Formula & Case & Method & Remark & Reaction enthalpy at 298 K [eV] \\
\hline
reaction Ru(cymene)(chd)(g) + 69/4 O2(g) → Ru(s) + 16 CO2(g) + 17/2 H2(g) + 5/2 H2O(g) & chd: 1,3-cyclohexadiene, cymene: p-cymene & ωB97M-V with measured sublimation enthalpies & this method missed its lab check & -71.35 \\
deposition of solid Mo from gaseous Mo(C$_6$H$_6$)$_2$ and O$_3$ by Mo(C$_6$H$_6$)$_2$ + 8 O$_3$ → Mo + 12 CO$_2$ + 6 H$_2$, with all other species gaseous & - & CCSD(T) with measured sublimation enthalpies & - & -64.43 \\
reaction Ti(CH3)2Cp2(g) + 2 SiHCl3(g) + 18 H2(g) → TiSi2(s) + 12 CH4(g) + 6 HCl(g) & - & CCSD(T) with measured sublimation enthalpies and rev-vdW-DF2's formation energy of the solid & - & -7.33 \\
reaction 1/2 [ScBr3]2(g) + 5/4 Si2H6(g) → ScSi(s) + 3/2 SiBr2(g) + 15/4 H2(g) & - & ωB97M(2) with measured sublimation enthalpies and rev-vdW-DF2's formation energy of the solid & the same calculation in ωB97M-V missed its lab check & 3.05 \\
reaction Ni(tmeda)Cl2(g) + 10/3 SiH2I2(g) → NiSi(s) + tmeda(g) + 5/3 SiI4(g) + 2/3 SiHCl3(g) + 3 H2(g) & tmeda: tetramethylethylenediamine & ωB97M(2) with measured sublimation enthalpies and rev-vdW-DF2's formation energy of the solid & the same calculation in ωB97M-V missed its lab check & -1.31 \\
the reaction WCl6(g) + 3 CH3CH(CH3)OH(g) → W(s) + 3 CH3C(CH3)O(g) + 6 HCl(g) & - & CCSD(T) with measured sublimation enthalpies & - & 1.69 \\
reaction RhCp(CO)2(g) + 11/12 O3(g) → Rh(s) + 3/4 CpH(g) + 5/4 CO2(g) + 2 CO(g) + 1/4 H2O(g) & - & ωB97M(2) with measured sublimation enthalpies & the same calculation in ωB97M-V missed its lab check & -6.65 \\
reaction MoF6(g) + 7 Si2Cl6(g) → MoSi2(s) + 21/2 SiCl4(g) + 3/2 SiF4(g) & - & ωB97M(2) with measured sublimation enthalpies and rev-vdW-DF2's formation energy of the solid & the same calculation in ωB97M-V missed its lab check & -10.95 \\